Simulation summary

Within r2SCAN+rVV10, the reaction SiH2* → SiH* + H* (decomposition of an adsorbed fragment; the group's H moves to a surface Si atom that is bonded to its site) bridging neighbouring atoms of two dimers in one row (Si and Si) on otherwise clean Si(001)-2×1 under −3.0% in-plane strain (cell cross-section 2.22 nm² parallel to the surface) (remark: a state with two lone dangling bonds may have a lower, spin-polarized form; its electronic state is in doubt) is found to have a formed H-Si bond length in the final state (FS) of 1.49 Å.
The reaction C4H7O2* + H2 → nPrCOOH + H* at a full inhibitor layer of butanoic acid (bound by nPrCOOH + NH2* → C4H7O2* + NH3; 4.3 per nm²) on amorphous Si3N4 with 4.3 NH2 and 4.3 NH per nm² (1.16 nm² cell) was studied in r2SCAN+rVV10 (remark: its edge-sharing tetrahedra may be unusually reactive; one patch of a glass that a learned potential made; the slab has a lower form), where its final-state (FS) bond length of the new H–Si bond equals 1.48 Å.